Within r2SCAN+U+rVV10, Cs3PbMn2Br9 in P-3m1 is found to have a density-of-states mass of conduction electrons of 0.38 m₀, an electron effective density of states (Nc) at 300 K of 6e+18 cm^-3, an energy distance to the next-lowest conduction band with the same spin orientation of 0.64 eV, a mh of 1.4 m₀, a mh* (DOS) of 2.3 m₀ and an effective DOS Nv (T = 300 K) of 8.7e+19 cm^-3.
Ni5Ga6 in Immm was studied in r2SCAN, where its average Bader volume of Ni equals 12.3 Å3 and its average Bader volume of Ga equals 12.9 Å3.
Ti6Mn5Ga in Immm was studied in r2SCAN, where its atomic volume equals 14.6 A^3/atom.
Within r2SCAN+rVV10 shifted to the HSE06 gap, CsBiSnTe3 in P21/m is found to have a zero-frequency electronic refractive index of 3.37, an ion-clamped dielectric constant of 11.3, a n(589 nm) of 3.74, a birefringence in the long-wavelength limit of 0.767, a birefringence value (Δn) at λ = 589 nm of 0.688 and a threshold energy for direct absorption of 1 per micrometer of 1.30 eV.
Within r2SCAN, YFe4B2 in Cmmm is found to have an unscreened plasma energy of the conduction electrons of 3.71 eV, a lowest bare plasma energy over all polarisations of 3.15 eV, a lowest plasmon energy of 17.63 eV, a −ε1/ε2 at 633 nm of 0.28, a fraction of incident sunlight absorbed by an opaque specimen of 37 % and a luminous transmittance T_lum for a 10 nm thin film of 27 %.
Within r2SCAN, Zr3FeZn2 in P4/mmm is found to have an atomic volume of 17.8 A^3/atom.
Within r2SCAN, La2Cu3GaSn4 in P-4m2 is found to have a Vzz at the La nucleus of 4.43 ×10²¹ V/m², an asymmetry parameter of the electric field gradient at La of 0.74, a La quadrupolar coupling constant CQ (absolute value) of 22.1 MHz, a highest zero-field quadrupole resonance frequency of the La nuclei of 4.45 MHz, a Vzz at the Ga nucleus of -5.13 ×10²¹ V/m² and an asymmetry parameter of the electric field gradient at Ga of 0.00.
ordered Hf0.5Ti0.5PdCuIn in P-4m2 was studied in r2SCAN, where its heat of formation equals -0.44 eV atom⁻¹.
AgSn2Te4 in R-3m was studied in r2SCAN+rVV10, where its elastic stiffness constant C11 equals 81.7 GPa, its elastic stiffness constant C12 equals 31.9 GPa, its elastic stiffness constant C13 equals 24.0 GPa, its elastic stiffness constant C33 equals 37.4 GPa, its elastic stiffness constant C44 equals 14.2 GPa and its elastic stiffness constant C14 equals 4.9 GPa.
Within r2SCAN, Sc3Ru2Ir in P4/mmm is found to have a plasma energy ħω_p of 6.46 eV, an rms Fermi velocity ⟨v_F²⟩^(1/2) of 7.05 ×10⁵ m/s, an interconnect figure of merit ρλ of 8.88 ×10⁻¹⁶ Ω m², an ωp,min of 6.46 eV, a maximum plasma frequency of 6.47 eV and a ρ × λ (best axis) of 8.67 ×10⁻¹⁶ Ω m².
Within r2SCAN, Hf2Pd2Al in P4/mbm (remark: metallic, and in good metals electrons carry most of the heat) is found to have a bulk-to-shear modulus ratio of 2.83, a speed of longitudinal sound waves of 4.55 km s⁻¹, a transverse elastic wave velocity vt of 2.23 km s⁻¹, an average sound velocity of 2.51 km s⁻¹, a characteristic Debye temperature Θ of 284 K and a minimal lattice thermal conductivity (k_min) of 0.73 W/m·K.
Within r2SCAN, CaCrO4 in Cmcm is found to have a shear modulus G of 23.2 GPa, an elastic modulus of 59.4 GPa, a Poisson's ratio ν of 0.28, a crystallographic density Dx of 2.84 g/cc, a bulk modulus B of 40.4 GPa and a universal anisotropy index A^U of 1.5. As measured, CaCrO4 (I41/amd) has a density of 3.22 g/cm³ (293 K) and a bulk modulus of 103.7 GPa.